{"compound": "Si diffusion along the Σ19 (116)[1-10] symmetric tilt grain boundary in bcc Mo", "method": "r²SCAN", "remark": "this method missed its lab check; may depend on the cell's width", "E_m of the Si–vacancy complex on Mo sites, ∥ [33-1] [eV]": 3.24, "E_m(Si_i) along [33-1], interstitial or interstitialcy [eV]": 3.54}